- 3C-SiC [#216], (C(Si)–N(C)) defect complex, 3C phase, net charge 0, total spin 1/2, approximate point group C3v: r2SCAN on HSE06 geometries net spin magnetization summed over all C sites 0.57 electrons, net spin magnetization summed over all N sites 0.01 electrons, net spin magnetization summed over all Si sites 0.41 electrons